Relaxed structures from a DFT study of interstitial Ni at the Si core of the basal 90° Shockley partial in SiC (P63mc)

They can include metastable forms and reference structures, such as a clean host or a free molecule. Learned potentials proposed many of the starting structures, and made any amorphous part.

The defect in the dipole's cell (C448NiSi448), relaxed in r2SCAN:
897
Lattice="19.5304 -20.1947 -1.4829 17.7455 20.1947 1.5496 0 0 12.3107" pbc="T T T"
C 7.015 -2.977 -0.084
Si 5.337 -2.252 -0.101
C 19.102 -17.97 -0.022
Si 20.9 -17.345 -0.027
C 20.983 -15.45 -0.005
C 15.688 -15.428 0.002
Si 17.461 -14.802 0.001
Si 22.775 -14.826 -0.001
C 17.499 -12.908 0.018
C 22.816 -12.92 0.023
Si 15.736 -12.279 0.02
Si 21.043 -12.284 0.022
Si 26.39 -12.317 0.044
C 10.431 -10.415 0.03
C 15.738 -10.398 0.035
C 21.057 -10.387 0.038
C 26.403 -10.4 0.049
Si 13.965 -9.781 0.037
Si 19.276 -9.758 0.04
Si 24.624 -9.748 0.045
C 8.652 -7.949 0.008
Si 10.425 -7.356 0.04
C 31.829 -5.33 0.031
Si 6.94 -4.85 -0.032
Si 28.252 -4.659 0.041
C 28.338 -2.763 0.019
C 33.751 -2.817 0.006
Si 31.985 -2.163 -0.002
C 13.946 -7.901 0.052
C 19.258 -7.861 0.056
C 24.627 -7.831 0.056
C 29.984 -7.842 0.051
Si 15.701 -7.258 0.059
Si 21.031 -7.226 0.058
Si 26.414 -7.189 0.057
C 10.417 -5.507 0.062
C 15.65 -5.374 0.08
C 20.979 -5.334 0.073
C 26.421 -5.274 0.066
Si 12.144 -4.819 0.082
Si 17.398 -4.725 0.081
Si 22.75 -4.688 0.074
C 12.087 -2.934 0.127
C 17.281 -2.832 0.1
C 22.617 -2.798 0.09
Si 15.483 -2.217 0.115
Si 20.79 -2.173 0.092
Si 26.549 -2.136 0.062
C 15.251 -0.333 0.142
C 20.554 -0.29 0.109
Si 18.753 0.331 0.112
Si 10.323 -2.407 0.154
C 27.032 -0.232 0.185
Si 13.424 0.278 0.191
C 9.898 -0.574 0.449
C 8.31 -0.558 1.1
Ni 25.158 -0.712 1.219
Si 7.894 -2.39 1.442
C 2.932 -0.316 1.419
C 29.708 -0.239 1.445
Si 4.76 0.294 1.369
C 4.937 2.185 1.433
Si 6.777 2.767 1.439
Si 18.247 -17.332 1.521
C 23.656 -15.47 1.534
C 18.328 -15.44 1.537
Si 14.838 -14.772 1.545
Si 20.11 -14.81 1.538
Si 7.771 -7.347 1.54
C 7.784 -5.492 1.522
C 4.441 -2.873 1.45
Si 2.718 -2.212 1.456
Si 34.681 -2.189 1.541
Si 29.285 -2.101 1.549
C 34.882 -0.293 1.51
Si 36.685 0.333 1.514
Si 31.454 0.37 1.497
C 31.589 2.265 1.535
Si 33.36 2.879 1.534
C 6.819 4.675 1.494
C 12.212 9.771 1.55
Si 10.436 10.427 1.542
C 15.805 12.309 1.532
C 21.103 12.289 1.536
Si 17.589 12.934 1.53
Si 22.875 12.892 1.537
Si 12.252 12.962 1.529
C 17.651 14.826 1.511
C 22.913 14.767 1.513
Si 14.112 15.479 1.51
Si 19.441 15.455 1.505
C 19.56 17.351 1.475
Si 17.817 17.996 1.479
C 14.861 -12.891 1.56
C 20.152 -12.911 1.557
C 25.489 -12.946 1.576
Si 13.093 -12.272 1.562
Si 18.384 -12.281 1.56
Si 23.714 -12.294 1.567
C 13.09 -10.406 1.574
C 18.392 -10.392 1.576
C 23.73 -10.388 1.581
Si 11.316 -9.806 1.571
Si 16.616 -9.765 1.578
Si 27.296 -9.754 1.592
Si 21.948 -9.75 1.581
C 11.306 -7.945 1.579
C 16.594 -7.874 1.595
C 21.94 -7.843 1.594
C 27.307 -7.828 1.597
Si 13.058 -7.299 1.593
Si 18.359 -7.24 1.598
Si 23.722 -7.201 1.596
Si 29.098 -7.199 1.598
C 13.024 -5.425 1.617
C 18.304 -5.352 1.615
C 23.692 -5.295 1.606
C 29.129 -5.282 1.596
Si 9.547 -4.917 1.602
Si 14.757 -4.752 1.623
Si 20.064 -4.708 1.615
Si 30.955 -4.687 1.577
Si 25.485 -4.631 1.595
C 19.941 -2.814 1.632
C 31.054 -2.791 1.561
C 25.481 -2.732 1.623
Si 18.128 -2.197 1.639
Si 23.463 -2.155 1.615
Si 21.437 0.368 1.621
C 10.507 2.084 1.646
C 15.931 2.204 1.64
C 21.228 2.251 1.626
C 26.426 2.415 1.649
Si 12.3 2.768 1.642
Si 17.692 2.843 1.627
Si 22.951 2.923 1.638
Si 28.169 3.03 1.565
C 12.235 4.67 1.6
C 17.609 4.732 1.603
C 22.906 4.798 1.616
C 28.179 4.874 1.562
Si 8.626 5.285 1.559
Si 14.018 5.331 1.598
Si 19.372 5.375 1.6
Si 24.655 5.449 1.605
Si 29.948 5.45 1.56
C 8.637 7.216 1.553
C 13.992 7.238 1.575
C 19.337 7.267 1.58
C 24.64 7.315 1.585
C 29.955 7.319 1.571
Si 12.205 7.859 1.567
Si 17.557 7.884 1.575
Si 22.866 7.906 1.582
Si 28.18 7.922 1.572
C 17.552 9.774 1.556
C 22.857 9.776 1.564
Si 15.779 10.407 1.551
Si 21.09 10.404 1.556
Si 26.4 10.383 1.57
C 9.561 -3.087 1.665
C 14.654 -2.859 1.652
Si 12.87 -2.26 1.675
C 17.913 -0.313 1.652
C 23.24 -0.242 1.65
Si 16.1 0.311 1.671
C 12.575 -0.378 1.757
Si 10.704 0.185 1.889
Si 26.801 0.626 1.953
Si 7.492 0.207 2.748
C 5.62 -0.358 2.879
Si 28.917 0.571 2.915
Si 6.939 -4.85 3.046
C 7.015 -2.977 2.994
Si 5.337 -2.251 2.977
C 32.275 -0.273 3.038
Si 2.074 0.323 2.968
C 7.683 2.105 2.968
C 2.24 2.214 2.99
Si 4.054 2.827 2.981
Si 5.929 5.332 3.034
C 20.294 14.811 3.048
Si 22.075 15.426 3.044
Si 16.787 15.465 3.047
C 16.906 17.363 3.024
C 19.104 -17.969 3.059
Si 20.901 -17.344 3.052
C 15.692 -15.424 3.08
C 20.983 -15.449 3.073
Si 17.464 -14.8 3.081
Si 22.776 -14.826 3.077
C 17.501 -12.907 3.097
C 22.816 -12.92 3.1
Si 15.739 -12.274 3.101
Si 21.043 -12.284 3.1
Si 26.39 -12.317 3.122
C 10.43 -10.414 3.108
C 15.739 -10.395 3.115
C 21.056 -10.388 3.116
C 26.402 -10.399 3.127
Si 13.966 -9.779 3.116
Si 19.276 -9.757 3.118
Si 24.624 -9.747 3.123
C 8.652 -7.948 3.086
C 13.946 -7.901 3.131
C 19.258 -7.86 3.134
C 24.625 -7.828 3.134
C 29.986 -7.844 3.137
Si 10.425 -7.356 3.118
Si 15.701 -7.259 3.137
Si 21.032 -7.226 3.136
Si 26.409 -7.178 3.134
C 10.417 -5.507 3.139
C 20.984 -5.332 3.149
C 31.834 -5.332 3.12
C 26.399 -5.25 3.143
Si 28.205 -4.594 3.119
C 33.762 -2.82 3.09
C 28.218 -2.62 3.102
Si 32.002 -2.161 3.086
Si 34.056 0.346 3.057
C 34.21 2.238 3.071
C 29.038 2.425 3.087
Si 9.542 2.691 3.137
Si 30.786 2.958 3.081
C 9.526 4.624 3.116
C 14.931 4.71 3.142
C 20.268 4.749 3.143
C 25.541 4.845 3.145
C 30.822 4.827 3.094
Si 11.319 5.294 3.129
Si 16.704 5.357 3.137
Si 22.019 5.404 3.147
Si 27.298 5.472 3.109
C 11.311 7.216 3.108
C 16.67 7.255 3.117
C 21.99 7.285 3.125
C 27.294 7.331 3.111
Si 9.532 7.86 3.093
Si 14.884 7.872 3.112
Si 20.215 7.894 3.117
Si 25.519 7.92 3.12
C 9.542 9.781 3.083
C 14.885 9.771 3.093
C 20.207 9.776 3.098
C 25.513 9.78 3.11
Si 13.109 10.41 3.087
Si 18.439 10.408 3.092
Si 23.74 10.393 3.101
C 13.135 12.321 3.073
C 18.461 12.303 3.072
C 23.743 12.265 3.081
Si 14.927 12.941 3.069
Si 20.238 12.923 3.07
C 14.987 14.837 3.052
C 15.651 -5.375 3.157
Si 12.144 -4.819 3.16
Si 17.398 -4.726 3.158
Si 22.758 -4.688 3.152
C 12.087 -2.934 3.205
C 17.28 -2.834 3.176
C 22.645 -2.792 3.171
Si 10.323 -2.407 3.232
Si 15.483 -2.219 3.191
Si 20.806 -2.176 3.166
Si 26.291 -2.093 3.22
C 15.25 -0.334 3.217
C 20.6 -0.291 3.167
Si 18.775 0.33 3.178
Si 24.061 0.402 3.238
C 13.241 2.17 3.193
C 18.597 2.221 3.168
C 23.86 2.283 3.169
Si 15.013 2.819 3.174
Si 20.344 2.863 3.164
Si 25.564 2.987 3.183
Si 13.424 0.278 3.268
C 25.888 -0.22 3.374
C 9.897 -0.574 3.527
C 8.31 -0.558 4.178
Si 4.759 0.294 4.447
C 4.442 -2.873 4.529
Si 7.894 -2.39 4.519
Si 2.718 -2.211 4.535
C 2.931 -0.316 4.498
C 29.654 -0.195 4.468
C 4.937 2.185 4.511
Si 6.776 2.767 4.517
C 18.008 19.893 4.536
Si 18.245 -17.332 4.601
C 23.656 -15.47 4.612
C 18.328 -15.441 4.617
Si 14.832 -14.777 4.621
Si 20.11 -14.811 4.617
C 14.857 -12.895 4.636
C 20.152 -12.911 4.636
Si 13.092 -12.273 4.64
Si 18.384 -12.282 4.639
Si 23.714 -12.294 4.645
Si 7.771 -7.347 4.618
C 7.784 -5.492 4.6
C 31.022 -2.767 4.63
Si 34.686 -2.188 4.623
Si 29.238 -2.055 4.61
C 34.893 -0.293 4.6
Si 36.69 0.334 4.598
Si 31.437 0.384 4.557
C 31.596 2.275 4.611
Si 33.367 2.882 4.614
Si 28.172 3.029 4.634
C 6.819 4.675 4.572
C 28.177 4.875 4.639
Si 8.625 5.285 4.637
Si 29.949 5.454 4.635
C 8.636 7.216 4.631
C 29.955 7.322 4.648
Si 12.205 7.859 4.645
C 12.212 9.771 4.629
C 17.552 9.774 4.634
C 22.858 9.776 4.642
Si 10.436 10.427 4.624
Si 15.779 10.407 4.629
Si 21.09 10.404 4.634
Si 26.4 10.384 4.648
C 15.806 12.308 4.611
C 21.103 12.289 4.613
Si 17.589 12.933 4.608
Si 22.875 12.892 4.615
Si 12.254 12.962 4.613
C 17.652 14.825 4.589
C 22.913 14.768 4.591
Si 14.116 15.478 4.592
Si 19.441 15.455 4.583
C 19.561 17.351 4.553
Si 17.818 17.996 4.558
C 25.489 -12.946 4.654
C 13.09 -10.407 4.652
C 18.392 -10.392 4.654
C 23.729 -10.388 4.658
Si 11.315 -9.808 4.65
Si 16.617 -9.764 4.657
Si 21.946 -9.752 4.659
Si 27.295 -9.75 4.668
C 11.306 -7.946 4.657
C 16.594 -7.874 4.673
C 21.935 -7.848 4.673
C 27.304 -7.82 4.673
Si 13.058 -7.299 4.672
Si 18.359 -7.24 4.676
Si 23.715 -7.208 4.676
Si 29.091 -7.18 4.669
C 13.024 -5.425 4.695
C 18.304 -5.352 4.692
C 23.678 -5.309 4.689
C 29.109 -5.246 4.661
Si 9.547 -4.917 4.679
Si 14.757 -4.753 4.701
Si 20.064 -4.709 4.691
Si 30.941 -4.669 4.651
Si 25.459 -4.647 4.696
C 9.561 -3.086 4.742
C 14.654 -2.86 4.729
C 19.944 -2.815 4.702
C 25.368 -2.747 4.731
Si 18.131 -2.198 4.712
Si 23.504 -2.147 4.716
C 17.92 -0.313 4.717
Si 16.103 0.31 4.742
Si 21.42 0.348 4.721
C 10.507 2.084 4.723
C 15.931 2.203 4.716
C 21.242 2.239 4.702
C 26.433 2.394 4.721
Si 12.3 2.768 4.719
Si 17.692 2.841 4.703
Si 22.978 2.89 4.707
C 12.234 4.671 4.677
C 17.608 4.73 4.679
C 22.914 4.774 4.683
Si 14.017 5.331 4.675
Si 19.371 5.374 4.676
Si 24.658 5.442 4.68
C 13.992 7.238 4.653
C 19.336 7.266 4.658
C 24.64 7.31 4.661
Si 17.556 7.884 4.653
Si 22.867 7.906 4.659
Si 28.18 7.923 4.652
Si 12.87 -2.261 4.753
C 12.574 -0.378 4.833
C 23.227 -0.269 4.75
Si 10.704 0.185 4.966
Si 26.638 0.551 4.974
Si 7.493 0.207 5.826
Si 28.834 0.549 5.949
C 5.621 -0.358 5.957
Si 2.074 0.323 6.048
C 7.684 2.105 6.046
C 19.099 -17.97 6.138
Si 20.899 -17.345 6.131
Si 6.939 -4.85 6.124
C 7.015 -2.977 6.072
Si 5.337 -2.251 6.055
C 32.244 -0.267 6.11
Si 34.039 0.347 6.134
C 2.239 2.214 6.069
Si 4.054 2.827 6.059
Si 5.929 5.332 6.112
Si 14.928 12.941 6.148
Si 20.238 12.923 6.148
C 14.989 14.836 6.133
C 20.295 14.811 6.126
Si 22.075 15.426 6.121
Si 16.789 15.465 6.126
C 16.908 17.362 6.105
C 20.982 -15.45 6.152
C 15.685 -15.428 6.157
Si 17.459 -14.803 6.158
Si 22.775 -14.826 6.155
C 17.499 -12.909 6.175
C 22.815 -12.92 6.178
Si 15.736 -12.278 6.179
Si 21.042 -12.285 6.178
Si 26.39 -12.316 6.2
C 10.43 -10.418 6.186
C 15.738 -10.398 6.193
C 21.055 -10.389 6.194
C 26.402 -10.398 6.204
Si 13.965 -9.781 6.195
Si 19.276 -9.759 6.197
Si 24.623 -9.748 6.201
C 8.652 -7.95 6.163
C 13.946 -7.902 6.209
C 19.256 -7.861 6.212
C 24.623 -7.83 6.212
C 29.982 -7.833 6.207
Si 10.425 -7.356 6.195
Si 15.701 -7.259 6.215
Si 21.029 -7.228 6.214
Si 26.408 -7.18 6.215
C 10.417 -5.508 6.217
C 15.651 -5.375 6.235
C 20.977 -5.335 6.228
C 26.395 -5.259 6.226
C 31.826 -5.325 6.191
Si 12.144 -4.819 6.238
Si 17.399 -4.726 6.235
Si 22.747 -4.69 6.231
Si 28.191 -4.581 6.195
C 22.627 -2.796 6.247
C 33.749 -2.815 6.164
C 28.181 -2.605 6.171
Si 20.796 -2.181 6.245
Si 31.982 -2.156 6.158
C 20.559 -0.299 6.247
C 18.594 2.22 6.242
C 34.206 2.238 6.152
C 29.007 2.397 6.156
Si 9.543 2.691 6.215
Si 20.344 2.86 6.236
Si 30.767 2.942 6.153
C 9.526 4.624 6.194
C 14.93 4.71 6.219
C 20.267 4.747 6.217
C 25.539 4.838 6.219
C 30.811 4.816 6.17
Si 11.318 5.294 6.207
Si 16.703 5.357 6.213
Si 22.022 5.393 6.216
Si 27.296 5.468 6.187
C 11.311 7.217 6.186
C 16.669 7.254 6.194
C 21.992 7.278 6.198
C 27.293 7.328 6.19
Si 9.531 7.861 6.171
Si 14.884 7.872 6.189
Si 20.217 7.891 6.193
Si 25.519 7.918 6.197
C 9.54 9.782 6.161
C 14.886 9.77 6.171
C 20.209 9.774 6.175
C 25.513 9.778 6.187
Si 13.11 10.411 6.166
Si 18.44 10.408 6.17
Si 23.74 10.393 6.178
C 13.137 12.321 6.153
C 18.462 12.303 6.15
C 23.743 12.265 6.159
C 12.087 -2.934 6.283
C 17.282 -2.833 6.251
Si 10.323 -2.407 6.309
Si 15.484 -2.218 6.267
Si 26.229 -2.071 6.28
C 15.249 -0.334 6.29
Si 13.424 0.278 6.343
Si 18.757 0.327 6.255
Si 24.031 0.377 6.311
C 13.24 2.17 6.269
C 23.856 2.27 6.25
Si 15.012 2.819 6.25
Si 25.562 2.976 6.254
C 25.822 -0.217 6.446
C 9.898 -0.574 6.604
C 8.311 -0.558 7.255
C 29.605 -0.199 7.532
Si 4.761 0.294 7.525
C 4.442 -2.873 7.606
Si 7.894 -2.39 7.597
Si 2.719 -2.211 7.612
C 2.934 -0.316 7.576
Si 31.395 0.382 7.629
C 4.937 2.185 7.589
Si 6.777 2.767 7.595
C 6.819 4.675 7.65
C 19.562 17.352 7.632
Si 17.819 17.997 7.637
C 18.008 19.893 7.619
Si 18.236 -17.335 7.679
C 23.656 -15.471 7.689
C 18.323 -15.443 7.694
Si 14.824 -14.785 7.699
Si 20.107 -14.812 7.694
C 14.854 -12.9 7.714
C 20.151 -12.913 7.714
C 25.488 -12.947 7.731
Si 13.088 -12.28 7.719
Si 18.382 -12.283 7.717
Si 23.713 -12.295 7.722
C 13.089 -10.411 7.73
C 18.391 -10.394 7.733
C 23.728 -10.389 7.736
Si 11.315 -9.808 7.727
Si 16.616 -9.766 7.735
Si 21.946 -9.752 7.736
Si 27.296 -9.751 7.746
C 11.306 -7.946 7.734
Si 7.771 -7.348 7.695
Si 13.058 -7.299 7.749
Si 29.089 -7.18 7.743
C 7.784 -5.493 7.678
C 29.105 -5.245 7.733
Si 30.935 -4.668 7.725
C 31.008 -2.767 7.701
Si 34.677 -2.187 7.697
Si 29.215 -2.06 7.68
C 34.871 -0.292 7.68
Si 36.679 0.334 7.677
C 31.579 2.27 7.687
Si 33.353 2.878 7.691
Si 28.154 3.013 7.711
C 28.172 4.862 7.717
Si 8.625 5.284 7.715
Si 29.942 5.445 7.713
C 8.636 7.215 7.709
C 13.992 7.238 7.731
C 19.335 7.266 7.733
C 24.64 7.308 7.738
C 29.952 7.315 7.726
Si 12.204 7.86 7.723
Si 17.556 7.884 7.73
Si 22.866 7.905 7.733
Si 28.179 7.917 7.731
C 12.21 9.773 7.706
C 17.552 9.774 7.712
C 22.858 9.775 7.718
Si 10.434 10.431 7.698
Si 15.779 10.407 7.707
Si 21.09 10.404 7.711
Si 26.4 10.382 7.725
C 15.807 12.308 7.689
C 21.104 12.289 7.691
Si 17.59 12.933 7.686
Si 22.876 12.891 7.692
Si 12.251 12.967 7.687
C 17.653 14.825 7.667
C 22.913 14.767 7.669
Si 14.111 15.481 7.667
Si 19.442 15.455 7.661
C 16.594 -7.875 7.751
C 21.934 -7.848 7.75
C 27.304 -7.823 7.751
Si 18.358 -7.241 7.754
Si 23.714 -7.208 7.753
C 13.024 -5.425 7.772
C 18.302 -5.352 7.771
C 23.674 -5.309 7.767
Si 9.547 -4.917 7.757
Si 14.758 -4.752 7.778
Si 20.062 -4.709 7.771
Si 25.454 -4.648 7.774
C 9.561 -3.087 7.82
C 14.655 -2.859 7.806
C 19.941 -2.817 7.785
C 25.351 -2.75 7.805
Si 12.871 -2.26 7.83
Si 18.127 -2.197 7.791
Si 23.483 -2.151 7.794
C 17.899 -0.313 7.793
C 23.163 -0.277 7.802
Si 16.094 0.31 7.818
Si 21.378 0.346 7.79
C 10.507 2.084 7.801
C 15.927 2.203 7.792
C 21.229 2.239 7.777
C 26.412 2.392 7.798
Si 12.3 2.768 7.797
Si 17.687 2.842 7.777
Si 22.966 2.889 7.779
C 12.234 4.67 7.755
C 17.606 4.731 7.755
C 22.909 4.773 7.757
Si 14.017 5.331 7.753
Si 19.369 5.374 7.751
Si 24.655 5.439 7.754
C 12.576 -0.378 7.911
Si 10.705 0.185 8.043
Si 26.58 0.544 8.047
Si 7.493 0.207 8.904
C 5.622 -0.358 9.035
Si 28.767 0.528 9.026
C 7.016 -2.978 9.149
Si 5.338 -2.252 9.132
Si 2.074 0.322 9.124
C 7.684 2.105 9.123
C 2.24 2.214 9.146
Si 4.054 2.827 9.136
C 19.1 -17.971 9.212
Si 20.899 -17.345 9.207
C 20.982 -15.451 9.229
C 15.678 -15.433 9.235
Si 17.455 -14.806 9.236
Si 22.775 -14.826 9.232
C 8.652 -7.95 9.24
Si 6.94 -4.85 9.202
C 33.745 -2.813 9.237
C 28.179 -2.617 9.248
Si 31.975 -2.159 9.229
C 32.194 -0.267 9.195
Si 34.013 0.346 9.215
C 34.192 2.235 9.23
C 28.988 2.371 9.231
Si 30.747 2.93 9.23
C 30.802 4.804 9.248
Si 5.929 5.332 9.19
Si 9.531 7.86 9.248
C 9.54 9.781 9.236
C 14.885 9.77 9.248
Si 13.109 10.411 9.242
Si 18.439 10.408 9.247
C 13.136 12.322 9.226
C 18.462 12.303 9.228
C 23.744 12.263 9.236
Si 14.927 12.942 9.224
Si 20.238 12.923 9.226
C 14.987 14.838 9.207
C 20.295 14.811 9.204
Si 22.076 15.425 9.199
Si 16.787 15.466 9.202
C 16.903 17.364 9.18
C 17.497 -12.911 9.252
C 22.815 -12.921 9.256
Si 15.733 -12.282 9.256
Si 21.042 -12.285 9.256
Si 26.39 -12.317 9.277
C 10.431 -10.418 9.262
C 15.737 -10.401 9.271
C 21.056 -10.389 9.272
C 26.402 -10.401 9.281
Si 13.965 -9.782 9.271
Si 19.276 -9.758 9.274
Si 24.624 -9.748 9.279
C 13.946 -7.902 9.286
C 19.258 -7.86 9.29
C 24.623 -7.83 9.29
C 29.986 -7.844 9.277
Si 10.425 -7.357 9.272
Si 15.701 -7.259 9.292
Si 21.03 -7.225 9.292
Si 26.408 -7.182 9.293
C 10.417 -5.508 9.294
C 15.65 -5.374 9.313
C 20.98 -5.332 9.308
C 26.395 -5.26 9.304
C 31.828 -5.327 9.262
Si 12.144 -4.819 9.315
Si 17.398 -4.725 9.313
Si 22.752 -4.684 9.313
Si 28.191 -4.592 9.271
C 17.28 -2.832 9.331
C 22.637 -2.79 9.34
Si 15.483 -2.217 9.346
Si 20.794 -2.176 9.328
Si 26.217 -2.071 9.343
C 20.519 -0.296 9.316
Si 18.736 0.328 9.328
C 13.24 2.17 9.348
C 18.584 2.222 9.318
C 23.832 2.272 9.327
Si 9.543 2.691 9.292
Si 15.012 2.819 9.329
Si 20.332 2.864 9.309
Si 25.544 2.979 9.327
C 9.526 4.624 9.272
C 14.931 4.71 9.297
C 20.263 4.751 9.292
C 25.531 4.838 9.297
Si 11.319 5.294 9.285
Si 16.704 5.356 9.291
Si 22.015 5.407 9.285
Si 27.296 5.451 9.27
C 11.311 7.216 9.263
C 16.67 7.255 9.271
C 21.989 7.286 9.271
C 27.294 7.316 9.27
Si 14.884 7.872 9.267
Si 20.215 7.895 9.269
Si 25.52 7.914 9.274
C 20.207 9.776 9.253
C 25.514 9.775 9.264
Si 23.741 10.391 9.255
C 12.088 -2.934 9.36
Si 10.324 -2.407 9.387
C 15.25 -0.332 9.372
Si 13.424 0.278 9.423
Si 23.944 0.368 9.35
C 25.723 -0.239 9.484
C 9.898 -0.574 9.682
C 8.311 -0.558 10.333
Si 4.761 0.294 10.602
C 4.442 -2.873 10.683
Si 7.894 -2.39 10.675
Si 2.718 -2.212 10.689
C 2.933 -0.316 10.652
C 34.877 -0.294 10.745
C 29.473 -0.205 10.659
Si 36.682 0.333 10.748
Si 31.343 0.382 10.722
C 4.937 2.184 10.666
Si 6.777 2.767 10.672
C 6.819 4.675 10.727
C 17.652 14.826 10.744
C 22.913 14.767 10.747
Si 14.11 15.482 10.742
Si 19.441 15.455 10.738
C 19.56 17.351 10.708
Si 17.817 17.996 10.713
C 18.008 19.892 10.692
Si 18.24 -17.335 10.753
C 23.656 -15.471 10.767
C 18.325 -15.443 10.77
Si 14.82 -14.793 10.778
Si 20.108 -14.812 10.771
C 14.851 -12.905 10.792
C 20.151 -12.912 10.791
C 25.489 -12.947 10.809
Si 13.088 -12.277 10.793
Si 18.383 -12.283 10.793
Si 23.714 -12.295 10.8
C 13.089 -10.41 10.805
C 18.391 -10.393 10.809
C 23.729 -10.389 10.814
Si 11.315 -9.808 10.804
Si 16.616 -9.765 10.811
Si 21.948 -9.75 10.814
Si 27.296 -9.755 10.823
C 11.306 -7.946 10.812
C 16.594 -7.875 10.828
C 21.939 -7.844 10.828
C 27.307 -7.831 10.826
Si 7.771 -7.348 10.773
Si 13.058 -7.299 10.826
Si 18.358 -7.24 10.831
Si 23.72 -7.203 10.831
Si 29.097 -7.198 10.812
C 7.784 -5.493 10.755
C 18.302 -5.351 10.848
C 23.688 -5.297 10.846
C 29.122 -5.282 10.795
Si 9.547 -4.917 10.835
Si 20.062 -4.707 10.85
Si 30.943 -4.678 10.798
C 31.024 -2.771 10.771
Si 34.677 -2.188 10.772
Si 29.233 -2.099 10.755
C 23.068 -0.277 10.843
C 21.213 2.246 10.849
C 31.558 2.263 10.768
Si 22.936 2.936 10.84
Si 33.342 2.873 10.771
Si 28.141 2.955 10.798
C 12.235 4.67 10.833
C 17.608 4.732 10.835
C 22.898 4.804 10.824
C 28.167 4.826 10.803
Si 8.626 5.285 10.792
Si 14.018 5.33 10.831
Si 19.371 5.375 10.83
Si 24.653 5.445 10.832
Si 29.933 5.429 10.793
C 8.636 7.215 10.786
C 13.993 7.237 10.808
C 19.337 7.267 10.812
C 24.639 7.312 10.816
C 29.949 7.304 10.805
Si 12.206 7.859 10.8
Si 17.557 7.884 10.808
Si 22.865 7.905 10.811
Si 28.179 7.918 10.806
C 12.212 9.77 10.782
C 17.552 9.774 10.789
C 22.857 9.775 10.796
Si 10.436 10.427 10.772
Si 15.779 10.407 10.784
Si 21.09 10.404 10.789
Si 26.4 10.382 10.802
C 15.806 12.309 10.766
C 21.103 12.289 10.769
Si 17.589 12.934 10.763
Si 22.876 12.891 10.77
Si 12.252 12.965 10.761
C 13.024 -5.425 10.85
Si 14.757 -4.752 10.856
Si 25.478 -4.637 10.86
C 9.561 -3.087 10.898
C 14.655 -2.859 10.885
C 19.935 -2.813 10.865
C 25.422 -2.718 10.912
Si 12.87 -2.26 10.908
Si 18.125 -2.195 10.87
Si 23.497 -2.125 10.891
C 17.908 -0.31 10.883
Si 16.097 0.311 10.902
Si 21.334 0.348 10.855
C 10.507 2.084 10.879
C 15.928 2.204 10.872
C 26.396 2.378 10.87
Si 12.3 2.768 10.875
Si 17.689 2.843 10.858
C 12.576 -0.378 10.99
Si 10.704 0.185 11.121
Si 26.03 0.57 11.148
Si 7.493 0.207 11.981
C 5.621 -0.358 12.112
C 32.228 -0.272 12.248
Si 2.074 0.322 12.2
Si 23.958 0.559 12.232
C 7.684 2.105 12.201
C 2.24 2.214 12.222
Si 4.054 2.827 12.214
Si 34.031 0.344 12.277
Si 28.794 0.41 12.284
C 34.199 2.234 12.302
C 28.958 2.302 12.336
Si 30.731 2.903 12.318
C 9.526 4.624 12.349
C 30.792 4.787 12.33
Si 5.929 5.332 12.267
Si 27.298 5.465 12.34
C 11.312 7.216 12.341
C 16.671 7.255 12.35
C 27.295 7.326 12.343
Si 9.532 7.86 12.326
Si 14.885 7.872 12.345
Si 20.216 7.894 12.349
C 9.542 9.78 12.313
C 14.885 9.77 12.326
C 20.208 9.776 12.331
C 25.513 9.778 12.342
Si 13.109 10.41 12.319
Si 18.439 10.408 12.325
Si 23.74 10.392 12.333
C 13.135 12.321 12.303
C 18.461 12.303 12.305
C 23.743 12.264 12.314
Si 14.926 12.942 12.301
Si 20.238 12.923 12.303
C 14.986 14.838 12.283
C 20.295 14.811 12.281
Si 22.075 15.425 12.277
Si 16.786 15.466 12.279
C 16.903 17.363 12.256
C 13.241 2.17 12.426
C 18.59 2.223 12.401
C 23.787 2.397 12.394
Si 9.543 2.691 12.37
Si 15.013 2.819 12.408
Si 20.338 2.867 12.392
Si 25.542 2.999 12.411
C 14.932 4.71 12.375
C 20.266 4.752 12.374
C 25.538 4.854 12.379
Si 11.319 5.294 12.362
Si 16.705 5.357 12.37
Si 22.018 5.404 12.374
C 21.991 7.285 12.355
Si 25.52 7.918 12.351
C 18.008 19.892 13.767
